Calculated properties

[DFT-HSE06] CoPt2NiSi2 (R3m), +0.75% biaxial strain in the (0001) plane: computed Eg = 0.00 eV